Ta/β-Mo₂N(001) (single adatom, clean surface); RPBE (remark: the same calculation in r2SCAN+rVV10 missed its lab check on barriers; the adatom is metastable, as it's lower once it enters or rearranges the surface); adatom migration barrier for hopping in the most favourable direction 0.897 eV
germanium-I, point defect Be_Ge; DD-RSH-CAM; closest beryllium–germanium distance, charge state -2 2.23 angstrom; off-center distance of the Be dopant, charge state -2 0.08 angstrom
amorphous HfO₂ surface with OH at an areal density of 6.7 nm⁻², C atom (bonded to H and 3 F) of intact adsorbed CHF3, adsorbed at an areal density of 0.84/nm²; PBEsol ΔSCF on r2SCAN+rVV10 geometries (remark: not checked against measurements; one small patch, and a learned potential made the glass); C 1s BE relative to that of C coordinated to H and 3 F in CHF₃ vapor -1.87 eV
regular-density glassy SiO₂ (structure created by bond switching), reaction Si-O + H2O → Si-OH + H-O of one molecule with one Si-O bond, one site chosen for a low-lying TS, d(Si–O) = 1.62 Å, ∠Si–O–Si = 122°, 4 O on the attacked Si, 2 Si on the leaving O; r2SCAN on r2SCAN+rVV10 geometries (remark: barely checked against measurements; the glass is a bond-switching model; probably about 0.2 eV too low, to judge by coupled cluster on molecules; the attacked bond doesn't fully break); transition state energy ETS (referenced to the free gas and pristine glass) 0.48 eV; barrier height from the molecule's lowest-energy configuration adjacent to the bond 0.89 eV